formula & system & method & mean anion travel with respect to the cation sublattice [Å] & mean effective charge of an anion over its switching displacement [e] \\
\hline
Nb/N co-substituted polar orthorhombic Hf$_{0.5}$Zr$_{0.5}$O$_{2}$, Nb at 6.25% of the cation sublattice and N at 3.12% of the anion sublattice & fully relaxed, one Hf$_{15}$Zr$_{15}$Nb$_{2}$O$_{62}$N$_{2}$ SQS, uniform shift-across (SA) switching path through Pbcm, O passing through the cation planes & r2SCAN+rVV10 & 0.689 & -2.03 \\
lutetium-doped wurtzite Al$_{0.67}$Sc$_{0.33}$N (12.5% of cation sites) & zero stress, single Al$_{26}$Sc$_{16}$Lu$_{6}$N$_{48}$ SQS, homogeneous polarization switching via the nonpolar h-BN-like phase & r2SCAN+rVV10 & 0.930 & -3.07 \\
cation-codoped polar orthorhombic HfO$_{2}$ containing La (12.5% of cation sites) and Mo (6.25% of cation sites) & stress-free, one SQS (Hf$_{26}$La$_{4}$Mo$_{2}$O$_{64}$), homogeneous switching, polar layers become spacers and spacers become polar & r2SCAN+rVV10 & 0.487 & -1.96 \\
cation-codoped polar orthorhombic HfO$_{2}$ containing Gd (6.25% of cation sites) and Nb (6.25% of cation sites) & fully relaxed, one Hf$_{28}$Gd$_{2}$Nb$_{2}$O$_{64}$ SQS, uniform shift-across (SA) switching path through Pbcm, O passing through the cation planes & r2SCAN+rVV10 & 0.692 & -2.03 \\